Simulation summary

When CaAg2SiSe3S in #1 is calculated with MACE-MPA-0 (machine-learned potential), the shear modulus (Hill average) is 9.69 GPa, the Young's modulus (Hill average) is 24.65 GPa, the highest zone-centre vibration of the computed cell is 461.0 cm⁻¹, the Poisson's ratio (Hill average) is 0.272, the longitudinal speed of sound in a polycrystal is 2.602 km/s and the transverse speed of sound in a polycrystal is 1.455 km/s.
We ran DFT-PBEsol on CdMn4Se4Te in #8 (remark: not the ground state) and found that its magnetic moment is 1.98 μB per atom.
We ran hybrid DFT (HSE06) on V3C4 in #71 (in the V3B4 lattice) (remark: without LO-TO splitting) and found that its highest zone-center phonon is 1146 cm⁻¹.
We ran CAM-B3LYP on Ag2Al2Se2TeS in #1 (at 6 GPa) and found that its calculated band gap is 5.11 eV.
When FeRhCoSi in #216 ([001] axis strained by +2%, remaining dimensions unchanged) is calculated with rev-vdW-DF2, the magnetic moment is 1.18 μB per atom.
When Sr3BeN2O in #123 is calculated with PET-OMAD-S (machine-learned potential), the lowest optical phonon at the zone centre (negative if imaginary) is 79.53 cm⁻¹, the mean lattice thermal conductivity at 300 K is 4.346 W/(m K), the lattice thermal conductivity across the c axis at 300 K is 5.023 W/(m K), the lattice thermal conductivity along the c axis at 300 K is 2.992 W/(m K) and the mean lattice thermal conductivity at 300 K with a single isotope of each element is 4.355 W/(m K).
We ran BLYP on Bi2CrInO6 in R3 and found that its magnetic moment is 0.30 μB per atom.
We ran WC on TiRh2Cu in #123 and found that its density of states within about 0.2 eV of the Fermi level is 0.934 states/eV per atom and its mean Fermi velocity is 2.687 10⁵ m/s.